Simulation summary

[r²SCAN] zirconium copper silicide (Zr2Cu3Si) (space group R-3m, no. 166), on the lattice of Zr2Rh3Si: product of resistivity and electron mean free path, averaged over directions = 14.87 10⁻¹⁶ Ω m², ρ0λ within the basal plane = 16.75 10⁻¹⁶ Ω m², ρ0λ along c = 12.14 10⁻¹⁶ Ω m²
[r²SCAN] Be3 Hg1 Se3 Te1 (space group P3m1, no. 156) (remark: without LO-TO splitting): highest Γ-point phonon frequency = 528 cm^-1
[TM] As1 Bi1 O4 Y4 (space group Cmmm, no. 65) (remark: doubtful: the cell and its end members may not have kept one structure): formation energy referenced to the I4/mmm phases of Y2BiO2 and Y2AsO2 = 12.27 meV/atom
[r²SCAN] δ′-NbN, +1.6% uniaxial strain along [0001], other dimensions held: lowest zone-center optical phonon frequency (negative if imaginary) = 171.5 cm^-1, phonon resistivity ρph perpendicular to c at T = 300 K = 22.87 μΩ cm, c-axis ρe-ph at 300 K = 17.88 μΩ cm, electron-phonon mass enhancement parameter λ = 0.180, mean free path of electrons at 300 K = 14.91 nm [observed: unstrained NbN (cubic, Fm-3m): resistivity = 58 μΩ cm; unstrained NbN (fcc, Fm-3m): resistivity = 78 μΩ cm; unstrained NbN (phase not stated): electron–phonon coupling constant = 0.95 (femtosecond pump-probe reflectivity)]
[MACE-MPA-0 (machine-learned potential)] ordered Rb0.5K1.5NaP (space group P3m1, no. 156): G_VRH = 10.79 GPa, VRH-averaged elastic modulus E = 26.45 GPa, elastic constant C11 = 34.92 GPa, elastic constant C12 = 11.52 GPa, elastic constant C13 = 8.97 GPa, elastic constant C33 = 21.11 GPa
[DFT-LDA] Nb-V-Pd compound NbVPd2 (space group P4/mmm, no. 123): DOS near EF (about ±0.2 eV) = 0.899 states/eV per atom
[r²SCAN] As5 Ga3 In4 Sb2 (space group R3m, no. 160): cell volume per atom = 27.8 Å³/atom
[GGA-PBEsol] O6 Pt1 Se1 Sr1 (space group P312, no. 149), on the lattice of SrPtWO6: lowest zone-center optical phonon frequency (negative if imaginary) = 112.1 cm^-1, one-third of the trace of the high-frequency dielectric tensor = 5.135, static refractive index n(0) averaged over directions = 2.266, signed birefringence (nε − nω) = -0.640
[r²SCAN] Ru3Al5 (space group P2/m): DOS near EF (about ±0.2 eV) = 0.453 states/eV per atom
[r²SCAN] Zr-Ru-Fe-Pb compound ZrRuFePb (space group F-43m, no. 216), on the lattice of ZrRuFeSn: lowest zone-center optical phonon frequency (negative if imaginary) = 175.4 cm^-1
[GGA-PBEsol] Al2 Ga1 N1 P2 (space group Imm2, no. 44): bulk elastic modulus = 105 GPa
[HSE] Al1 Cu2 S3 Se1 Tl1 (space group P1, no. 1): CBM effective mass = 0.17 mₑ
[GGA-PBEsol] ordered CdPbSe0.5Te1.5 (space group R3m, no. 160): CBM effective mass = 0.56 mₑ
[DFT-LDA] S1 Sr3 Te2 (space group P-3m1, no. 164): elastic constant C13 = 32.15 GPa, elastic constant C33 = 69.07 GPa, elastic constant C44 = 37.92 GPa, Poisson's ratio (Hill) = 0.247, aggregate compressional wave velocity VP = 4.080 km s⁻¹, polycrystalline transverse sound velocity = 2.366 km s⁻¹
[PBEsol+DMFT] AlB2-type MoB2: long-time d-shell moment in the paramagnet (maximum over sites) = 0.157 Bohr magnetons, maximum equal-time d-shell moment = 1.745 Bohr magnetons, quasiparticle mass enhancement = 1.139
[HSE] ordered Zn2Sn0.5Ge0.5O4 (space group F-43m, no. 216): calculated bandgap energy = 2.84 eV
[PBEsol+SOC] chromium gold selenide (CrAuSe4) (space group P2/m, no. 10): DOS near EF (about ±0.4 eV) = 0.237 states/eV per atom, max. atomic spin moment ms = 2.840 Bohr magnetons, maximum on-site orbital magnetic moment (absolute value) = 0.012 Bohr magnetons
[GAM] Mg3Zn3S2Te3Se (space group Cm), -2% uniaxial strain along [010]: calculated bandgap energy = 1.31 eV
[optB88-vdW] Ruddlesden-Popper Rb3Cd2Cl7: G_VRH = 10.44 GPa, VRH-averaged elastic modulus E = 27.58 GPa, elastic constant C11 = 51.22 GPa, elastic constant C12 = 11.30 GPa, elastic constant C13 = 14.95 GPa
[optB86b-vdW] Ge1 Pt1 Si1 (space group P4/nmm, no. 129): formation enthalpy = -0.37 eV per atom
[BEEF-vdW] ordered Ga0.2Al0.8P (space group I-4, no. 82), +1.6% biaxial strain in the (001) plane: calculated lowest direct bandgap = 2.478 eV
[r²SCAN] ordered Cd0.5Zn0.5SnAs2 (space group I-4, no. 82), at 4.5 GPa: relative volume variation = -6.375 %
[PET-OMAD-S (machine-learned potential)] platinum aluminum germanide (PtAlGe) (space group F-43m, no. 216): formation enthalpy = -0.65 eV per atom
[r²SCAN] Y-Zr compound Y3Zr (space group Pm-3m, no. 221) (remark: without LO-TO splitting): highest Γ-point phonon frequency = 149 cm^-1